Calculated properties

Q: What does DD-r2SCAN + one-dimensional multiphonon theory with HSE06 coupling give for carbon on the oxygen site (CO) in m-hafnium oxide (on O bonded to 3 Hf at 2.08 Å on average, magnetization 0 μB per cell at charge +4 and 1 μB per cell at charge +3, not the lowest-energy form at charge +4) (remark: it has rearranged away from the named sites; from an extrapolated curve; other routes probably dominate; such values missed their lab check badly, and real capture can be far faster)?
A: The direct nonradiative multiphonon electron capture cross section at T = 300 K, initial charge state +4 is 4.1e-24 cm².

Q: What does r2SCAN + one-dimensional multiphonon theory with HSE06 coupling give for osmium on the silicon site (OsSi) in β-silicon nitride in P63/m (μ_tot(q = +1) = 1 μB, μ_tot(q = 0) = 0 μB) (remark: such values missed their lab check badly, and real capture can be far faster)?
A: The hole capture cross section by direct multiphonon emission at 300 K for the defect in charge state 0 is 3.6e-19 cm².